Calculated properties

With CCSD(T)//ωB97X-D3(BJ), we obtain for the gas-phase dissociative ionization e⁻ + GaH2(AsH3) → GaH2 + AsH3⁺ + 2 e⁻ (remark: not checked against measurements) a minimum energy thermochemically required for the reaction at 0 K of 10.03 eV.
With r²SCAN-D4//ωB97X-D3(BJ), we obtain for the gas-phase dissociative electron attachment e⁻ + Ti(NCO)4 → Ti(NCO)3⁻ + NCO (remark: not checked against measurements) a minimum energy thermochemically required for the reaction at 0 K of 2.49 eV.
Calculations on the gas-phase dissociative ionization e⁻ + CCl3O → CCl3 + O⁺ + 2 e⁻ (parent molecule: trichloromethoxy radical) with ωB97M-V//ωB97X-D3(BJ) (remark: not checked against measurements; unsure, as CCSD(T) disagrees) yield a minimum energy thermochemically required for the reaction at 0 K of 17.48 eV.
Calculations on the gas-phase dissociative ionization e⁻ + guan → CH3CHNC(N(CH3)2)NCH(CH3)2⁺ + CH3 + 2 e⁻ (parent molecule: the neutral radical of the N,N'-diisopropyl-2-dimethylamidoguanidinato ligand) with r²SCAN-D4//ωB97X-D3(BJ) (remark: not checked against measurements) yield a minimum energy thermochemically required for the reaction at 0 K of 7.90 eV.
With r²SCAN-D4//ωB97X-D3(BJ), we obtain for the gas-phase dissociative electron attachment e⁻ + SiH(OMe) → Si(OMe) + H⁻ (remark: not checked against measurements) a minimum energy thermochemically required for the reaction at 0 K of 2.35 eV.
With r²SCAN-D4//ωB97X-D3(BJ), we obtain for the electron-induced loss of a singly charged hydrogen cation from gas-phase GaH(NH3) leaving neutral Ga(NH3) and 2 free electrons (remark: not checked against measurements) a minimum energy thermochemically required for the reaction at 0 K of 16.38 eV.
With B2GP-PLYP-D3(BJ)//ωB97X-D3(BJ), we obtain for the gas-phase dissociative ionization e⁻ + ZrCpBr3 → ZrCpBr2 + Br⁺ + 2 e⁻ (remark: not checked against measurements) a minimum energy thermochemically required for the reaction at 0 K of 15.85 eV.
Calculations on the gas-phase dissociative ionization e⁻ + TiH(NHMe)3 → TiH(NHMe)2⁺ + NHMe + 2 e⁻ with r²SCAN-D4//ωB97X-D3(BJ) (remark: not checked against measurements) yield a minimum energy thermochemically required for the reaction at 0 K of 9.92 eV.
Calculations on the gas-phase DEA reaction MnCl3 + e⁻ → MnCl2⁻ + Cl with PBE0-D3(BJ)//ωB97X-D3(BJ) (remark: not checked against measurements) yield a minimum energy thermochemically required for the reaction at 0 K of 0.41 eV.
Calculations on the gas-phase dissociative electron attachment e⁻ + MoO2Cl2(SMe2) → MoO2Cl(SMe2) + Cl⁻ with B2GP-PLYP-D3(BJ)//ωB97X-D3(BJ) (remark: not checked against measurements) yield a minimum energy thermochemically required for the reaction at 0 K of 0.06 eV.
With B2GP-PLYP-D3(BJ)//ωB97X-D3(BJ), we obtain for the electron-induced loss of a singly charged oxygen cation from gas-phase SO2I2 leaving neutral SOI2 and 2 free electrons (remark: not checked against measurements) a minimum energy thermochemically required for the reaction at 0 K of 17.55 eV.
With r²SCAN-D4//ωB97X-D3(BJ), we obtain for the gas-phase ion-pair dissociation e⁻ + CrO2I2 → CrOI2⁺ + O⁻ + e⁻ (remark: not checked against measurements; the double hybrid and the other functionals disagree; a ground state's spin is unsure) a minimum energy thermochemically required for the reaction at 0 K of 12.85 eV.
Calculations on the gas-phase dissociative ionization e⁻ + IrCp(C2Me2)(CO) → Ir(C2Me2)(CO) + Cp⁺ + 2 e⁻ (C2Me2: 2-butyne) with ωB97M-V//ωB97X-D3(BJ) (remark: not checked against measurements) yield a minimum energy thermochemically required for the reaction at 0 K of 12.12 eV.
Calculations on the gas-phase dissociative ionization e⁻ + GaMe2(OSiH3) → GaMe2⁺ + SiH3O + 2 e⁻ with ωB97M-V//ωB97X-D3(BJ) (remark: not checked against measurements) yield a minimum energy thermochemically required for the reaction at 0 K of 10.76 eV.
With ωB97M-V//ωB97X-D3(BJ), we obtain for the gas-phase DEA reaction RhF(CO)2 + e⁻ → Rh(CO)2 + F⁻ (remark: not checked against measurements) a minimum energy thermochemically required for the reaction at 0 K of 1.05 eV.
Calculations on the gas-phase ion-pair dissociation e⁻ + GeH(NH2)2 → Ge(NH2)2⁺ + H⁻ + e⁻ with PBE0-D3(BJ)//ωB97X-D3(BJ) (remark: not checked against measurements) yield a minimum energy thermochemically required for the reaction at 0 K of 9.16 eV.